Calculated properties

AlI/Mo(110) / rev-vdW-DF2 / nearest surface Mo distance from adsorbate Al 2.56 Å / nearest surface Mo distance from adsorbate I 2.84 Å / intra-adsorbate Al–I bond length 3.04 Å